Simulation summary

1. Ni3CoB2 [Fmm2, #42]: r2SCAN meta-GGA magnetic moment per atom 0.2 Bohr magnetons per atom
2. Al3Ag2 [R-3m, #166]: r2SCAN meta-GGA average volume per atom 16 Å³ per atom
3. InPtCoHf [R3m, #160], V_Co^0 center, 32-atom cell: PBEsol+DMFT largest paramagnetic-state d-shell local moment at long times 1.318 μ_B, maximum short-time (τ = 0) d-shell moment 1.701 μ_B
4. Pd3Te2 [R32, #155]: PET-OMat-S (machine-learned potential) heat of formation -0.4 eV atom⁻¹
5. HgPdCs2Br6 [I4/mmm, #139], Hg_Cs^0 center, 40-atom cell: DD-r2SCANH (remark: doubtful) theoretical largest Eg near the Fermi energy 1.410 eV
6. WYO4(010) surface [Cmmm, #65], 3.4 Å film: r2SCAN meta-GGA theoretical Eg 0.0 eV
7. ordered Ga0.6Al0.4P(100) surface [C2, #5], 4.3 Å film: r2SCAN meta-GGA EA 4.2 eV
8. CuFe2Zr3, (110) thin film, about 9 Å thick, with Ag for the outermost Cu: DFT (PBEsol) theoretical Eg 0.0 eV